Task: estimate the r2SCAN+rVV10 with HSE06 band edges result for ML GaS supported on Pd(100) (remark: this method failed a lab check: a barrier's change between two contacts, against spectra).
Answer: E_c − E_F at the interface 1.156 eV and E_F − E_v at the interface 2.118 eV

Q: What does r2SCAN with HSE06 band edges give for ZrPt3/InGaAs2(001) (remark: this method failed its lab check)?
A: The E_c − E_F at the interface is 0.04 eV and the E_F − E_v at the interface is 0.48 eV.

Q: What does r2SCAN+rVV10 with HSE06 band edges give for a film of orthorhombic ZrPtGe(100) on tetragonal HfO2(001) (remark: this method failed a lab check: a barrier's change between two metals on one substrate)?
A: The E_c − E_F at the interface is 1.21 eV and the E_F − E_v at the interface is 5.09 eV.

Q: What does r2SCAN+rVV10 with HSE06 band edges give for a film of tetragonal Hf5Te4(110) on trigonal AgScSe2(10-14) (remark: this method failed a lab check: a barrier's change between two metals on one substrate)?
A: The E_c − E_F at the interface is 1.46 eV and the E_F − E_v at the interface is -0.11 eV.

Q: What does r2SCAN with HSE06 band edges give for Ba/GaSb(110) (remark: this method failed a lab check: a barrier's change between two contacts on one III–V crystal; this method failed a lab check: a barrier's change between two nitrides or other such compounds on Si or Ge)?
A: The E_c − E_F at the interface is 0.36 eV and the E_F − E_v at the interface is 0.18 eV.

Task: estimate the r2SCAN+rVV10 with HSE06 band edges result for a film of cubic TiRe(110) on cubic Lu2O3(110) (remark: this method failed a lab check: a barrier's change between two metals on one substrate).
Answer: E_c − E_F at the interface 1.31 eV and E_F − E_v at the interface 4.41 eV

Q: What does r2SCAN with HSE06 band edges give for HfRh3/4H-SiC(000-1) (remark: this method failed its lab check)?
A: The E_c − E_F at the interface is 1.46 eV and the E_F − E_v at the interface is 1.68 eV.

Task: estimate the r2SCAN with HSE06 band edges result for Be/ZnS(110) (remark: this method failed a lab check: a barrier's change between two contacts on one III–V crystal; this method failed a lab check: a barrier's change between two nitrides or other such compounds on Si or Ge).
Answer: E_c − E_F at the interface 1.03 eV and E_F − E_v at the interface 2.32 eV

Q: What does r2SCAN with HSE06 band edges give for NiGa on BeTe(001) (remark: this method failed a lab check: a barrier's change between two contacts on one III–V crystal; this method failed a lab check: a barrier's change between two nitrides or other such compounds on Si or Ge)?
A: The E_c − E_F at the interface is 1.57 eV and the E_F − E_v at the interface is 0.84 eV.

Q: What does r2SCAN+rVV10 with HSE06 band edges give for P4/mmm TiAlN2(001) [rock salt (100)] on Pmn21 Ag3AsS4(010) (remark: this method failed a lab check: a barrier's change between two metals on one substrate)?
A: The E_c − E_F at the interface is 0.05 eV and the E_F − E_v at the interface is 1.54 eV.

Task: estimate the r2SCAN+rVV10 with HSE06 band edges result for Bi(0001) on C(111) (diamond structure).
Answer: E_c − E_F at the interface 3.66 eV

Task: estimate the r2SCAN+rVV10 with HSE06 band edges result for a film of monoclinic Pt5Se4(001) on orthorhombic LaInO3(100) (remark: this method failed a lab check: a barrier's change between two metals on one substrate).
Answer: E_c − E_F at the interface 2.06 eV and E_F − E_v at the interface 2.29 eV